First-principles data

crystal  space group  case  functional  surface energy per unit area [J m-2]
MnP-type PdSi  -  (001) surface, 12.2 Å thick  DFT (PBEsol)  1.81
rhombohedral Hf2ZrCN  R3m, #160  (11-20) surface, 8.1 Å thick  r2SCAN meta-GGA  2.71